DFT results

We ran ωB97M-V//ωB97X-D3(BJ) on the gas-phase dissociative ionization e⁻ + CF2I2 → CF2I + I⁺ + 2 e⁻ and found that its thermochemical threshold energy at 0 K is 12.29 eV.

We ran ωB97M-V//ωB97X-D3(BJ) on the gas-phase ion-pair formation e⁻ + Ru(allyl)Cl(CO)2 → Ru(allyl)Cl(CO)⁻ + CO⁺ + e⁻ (remark: not checked against measurements) and found that its thermochemical threshold energy at 0 K is 13.59 eV.

When the gas-phase dissociative electron attachment e⁻ + Mo(NtBu)2(NH2) → Mo(NtBu)(NH2)⁻ + NtBu is calculated with ωB97M-V//ωB97X-D3(BJ) (remark: not checked against measurements), the thermochemical threshold energy at 0 K is 3.75 eV.

We ran r2SCAN-D4//ωB97X-D3(BJ) on the gas-phase dissociative electron attachment e⁻ + CoHCl → CoH⁻ + Cl (remark: not checked against measurements; a ground state's spin is unsure) and found that its thermochemical threshold energy at 0 K is 3.21 eV.

We ran B2GP-PLYP-D3(BJ)//ωB97X-D3(BJ) on the electron-induced heterolytic cleavage TaF₄(OH) → TaF₃(OH)⁺ + F⁻ in the gas phase (remark: not checked against measurements) and found that its thermochemical threshold energy at 0 K is 9.62 eV.

When the gas-phase dissociative electron attachment e⁻ + C6H5F → C6H4F⁻ (SMILES Fc1[c]cccc1) + H (parent molecule: fluorobenzene) is calculated with PBE0-D3(BJ)//ωB97X-D3(BJ) (remark: not checked against measurements), the thermochemical threshold energy at 0 K is 3.21 eV.

We ran PBE0-D3(BJ)//ωB97X-D3(BJ) on the gas-phase ion-pair formation e⁻ + SnH3(NHMe) → SnH3⁻ + NHMe⁺ (rearranged) + e⁻ (remark: not checked against measurements) and found that its thermochemical threshold energy at 0 K is 6.94 eV.

When the gas-phase ion-pair formation e⁻ + InMe(OiPr) → InMe⁻ + OiPr⁺ (rearranged) + e⁻ is calculated with r2SCAN-D4//ωB97X-D3(BJ) (remark: not checked against measurements), the thermochemical threshold energy at 0 K is 7.38 eV.